Computed values

Within DFT (r2SCAN), MnAu5 [P-3m1, no. 164] is found to have an average volume per atom of 17.3 Å^3/atom.
Within DFT (r2SCAN), MgW3N6 [R3m, no. 160] is found to have a magnetization M of 0.00 μB per atom.
Within DFT (r2SCAN), CeNiAl4 [Cmcm] is found to have a ΔH_f of -0.56 eV atom⁻¹.
ordered AgThNTe0.5Se0.5 [R3m, no. 160] was studied in hybrid DFT (HSE06), where its computed E_g^dir equals 0.94 eV.